First-principles data

* tetragonal Li2NiH4 in I4/mmm, tetragonal: r2SCAN elastic constant C33 78.07 GPa, elastic constant C44 5.89 GPa, Poisson's ratio (Hill average) 0.297, longitudinal speed of sound in a polycrystal 5.057 km/s, transverse speed of sound in a polycrystal 2.718 km/s, elastic Debye temperature 444.6 K
* tetragonal lithium scandate (LiScO2) in P41212, tetragonal: PBEsol formation energy -2.9 eV per atom
* monoclinic Ti2V2Si3Pd in Pm, monoclinic, under uniaxial strain of +2% in the [001] direction: r2SCAN longest distance from Pd to its first shell of neighbours 3.080 Å, mean transverse strain -0.649 %
* monoclinic MnFe2CoNi8 in C2/m, monoclinic: PBE formation energy -0.1 eV per atom
* orthorhombic ordered Pt3Li3ZnSn0.5Ge0.5 in Fmm2, orthorhombic: LDA density of states within about 0.4 eV of the Fermi level 0.394 states/eV per atom
* orthorhombic LiFeCO4 in Pnma, orthorhombic: PBE+U formation energy -1.9 eV per atom
* trigonal ordered W0.5Mo0.5Se0.5S0.5Te in P3m1, trigonal, uniaxial ε_[11-20] = +1.6%, ε⊥ = 0: LDA calculated smallest direct gap 0.753 eV
* WHfO4 in Cmmm: r2SCAN (remark: doubtful: it includes the strain energy of another functional's geometry) formation energy -2.7 eV per atom
* cubic KLaTi2O6 in Fm-3m, cubic: HSEsol calculated band gap 3.2 eV
* W2MoS6, free-standing 2D crystal, biaxially strained in plane by +1%: PBEsol mean distance to the nearest neighbour 2.401 Å, height between the outermost atoms 3.112 Å, shortest distance from S to its first shell of neighbours 2.396 Å, longest distance from S to its first shell of neighbours 2.407 Å
* Ti3Co3Ge2Si in P-62m, +1% biaxial strain in the (0001) plane: PBE (remark: doubtful: the average over energy may be far from the value at the Fermi level itself, and can even change the other way) density of states within about 0.2 eV of the Fermi level 0.872 states/eV per atom
* GeBi2Sb2Se7 in P3m1, +0.5% biaxial strain in the (0001) plane: LDA energy relative to the unstrained cell 0.383 meV/atom, mean in-plane stress, positive in tension 0.491 GPa
* trigonal Co2NiSi6 in P-3m1, trigonal: LDA formation energy -0.6 eV per atom
* orthorhombic FeCo5Pt6 in Cmmm, orthorhombic, ε_biax = -1.5% in the (001) plane: MACE-MPA-0 (machine-learned potential) energy relative to the unstrained cell 8.393 meV/atom, mean in-plane stress, positive in tension -6.735 GPa
* Sn2Ge2SSe3 in Pm, at 2 GPa: PBE0@PBE calculated smallest direct gap 1.729 eV
* trigonal ordered W0.25Mo0.75Se0.5Te1.5 in P3m1, trigonal, ε_biax = -1.2% in the (0001) plane: r2SCAN+rVV10 (remark: doubtful) electron effective mass 0.74 electron masses
* SnPbS2 in P4/nmm: PET-OMAD-S (machine-learned potential) lowest optical phonon at the zone centre (negative if imaginary) -39.88 cm⁻¹
* orthorhombic Bi2RuFeO6 in Pmm2, orthorhombic: LDA (remark: doubtful: it includes the strain energy of another functional's geometry) formation energy -1.3 eV per atom
* trigonal CoNi5O6 in P-3m1, trigonal, ε_biax = -1.2% in the (0001) plane: rigid-ion Morse (force field) volume 9 Å³ per atom
* monoclinic MgZn5O6 in Cm, monoclinic, ε_biax = -1.6% in the (001) plane: LDA calculated smallest direct gap 1.043 eV
* boron nitride (BN), free-standing 2D crystal: r2SCAN electron affinity 0.8 eV
* hexagonal CoAg3 in P-6m2, hexagonal: EAM (force field) bulk modulus 120 GPa
* monoclinic Cs2Tl2MnO4 in P21/m, monoclinic: PBE+U volume 24 Å³ per atom
* GaAlN2 in Pmn21, +1.6% biaxial strain in the (001) plane: GW (G₀W₀@PBE) calculated smallest direct gap 3.902 eV
* orthorhombic ordered AlAs0.5Sb0.5 in Pmn21, orthorhombic, keeping the Ga2AsSb lattice: PBEsol bulk modulus 66 GPa
* HfSnS2Se2 in P3m1, -3.6% biaxial strain in the (0001) plane: PBE0 calculated smallest direct gap 2.450 eV
* NbSi7C8 in P3m1, +3% biaxial strain in the (0001) plane, other dimensions held: PBEsol mean distance to the nearest neighbour 1.924 Å, shortest distance from Si to its first shell of neighbours 1.899 Å, longest distance from Si to its first shell of neighbours 1.945 Å
* ZnHfO3 in R3c, +2% biaxial strain in the (11-20) plane: PBE strain normal to the (11-20) plane -1.434 %
* trigonal Al2CS in P3m1, trigonal: LDA (VWN) hole mass (harmonic mean over directions) 0.539 m_e
* tetragonal Mn2OS in P-4m2, tetragonal: PBEsol largest spin moment on one atom 3.738 μB
* orthorhombic MnFe2Pt2Pd7 in Pmm2, orthorhombic: PET-OMat-S (machine-learned potential) volume 15 Å³ per atom
* monoclinic YSc3In2N6 in Cm, monoclinic, under uniaxial strain of -2.25% in the [100] direction: WC hole mass (harmonic mean over directions) 0.669 m_e